DFT results

LDA (VWN) predicts that monoclinic Sr$_{2}$CaYMg$_{8}$Pt$_{4}$ (#8) (remark: doubtful: it includes the strain energy of another functional's geometry) has a mixing energy relative to SrCaMg$_{4}$Pt$_{2}$ and SrYMg$_{4}$Pt$_{2}$ in the Amm2 structure of -0.071 meV per atom.